a free-standing (001) film of 8 cation layers cut from tetragonal (P42/nmc) HfO2, indexed on a 3.6 × 3.6 × 5.2 Å cell, bare by r²SCAN+rVV10 (remark: not checked against measurements) → layer-averaged bond length for cation layer 1 (layer 1 outermost, both faces averaged) 2.040 Å, layer-averaged bond length for cation layer 2 (layer 1 outermost, both faces averaged) 2.104 Å, layer-averaged bond length for cation layer 3 (layer 1 outermost, both faces averaged) 2.128 Å, layer-averaged bond length for cation layer 4 (layer 1 outermost, both faces averaged) 2.135 Å
Pca2_1 ZrO2 (001) slab in vacuum (6 cation layers), polar axis along c, under -1.5% biaxial strain, 1 OH⁻ adsorbed on the positive surface and 1 H⁺ on the negative surface per 26 Å² cell by r²SCAN+rVV10 (remark: not checked against measurements) → layer-averaged bond length for cation layer 1 (layer 1 at the positive polar face) 2.088 Å, layer-averaged bond length for cation layer 2 (layer 1 at the positive polar face) 2.138 Å, layer-averaged bond length for cation layer 3 (layer 1 at the positive polar face) 2.136 Å, layer-averaged bond length for cation layer 4 (layer 1 at the positive polar face) 2.137 Å, layer-averaged bond length for cation layer 5 (layer 1 at the positive polar face) 2.137 Å, layer-averaged bond length for cation layer 6 (layer 1 at the positive polar face) 2.102 Å
antipolar Pbca Hf0.5Zr0.5O2 (201) slab in vacuum (7 cation layers), indices based on a 10.0 × 5.2 × 5.1 Å unit cell, layered Hf/Zr ordering, bare surfaces by r²SCAN+rVV10 (remark: not checked against measurements) → mean nearest-neighbor cation–anion distance in cation layer 1 from the face with higher E_vac 2.054 Å, mean nearest-neighbor cation–anion distance in cation layer 2 from the face with higher E_vac 2.138 Å, mean nearest-neighbor cation–anion distance in cation layer 3 from the face with higher E_vac 2.159 Å, mean nearest-neighbor cation–anion distance in cation layer 4 from the face with higher E_vac 2.155 Å, mean nearest-neighbor cation–anion distance in cation layer 5 from the face with higher E_vac 2.155 Å, mean nearest-neighbor cation–anion distance in cation layer 6 from the face with higher E_vac 2.132 Å